Calculated properties

V$_{4}$W$_{5}$ (space group I4/mmm, #139); WC; DOS near E$_{F}$ (about ±0.4 eV): 0.818 states/eV per atom
AsCaCu (space group P-6m2, #187), neutral Ca vacancy defect (VCa), 24-atom cell; HSE06; DOS near E$_{F}$ (about ±0.4 eV): 0.208 states/eV per atom
Cl$_{2}$I$_{4}$Rb$_{2}$Tc (space group C2/m, #12), (110) face, 12.2 Å film; r²SCAN; surface energy: 0.07 J/m^2
SrAg5Al7 (space group Cm), neutral Ag vacancy (12-fold site), 26-atom cell; GGA-PBEsol; DOS near E$_{F}$ (about ±0.4 eV): 0.273 states/eV per atom